Ta5Nb3 (space group P4/mmm); HSE06 (remark: doubtful: it includes the strain energy of another functional's geometry); formation enthalpy 0.00 eV/atom
GdCuGa₃ (space group I4mm, #107); PET-OMat-S (machine-learned potential); formation enthalpy -0.50 eV/atom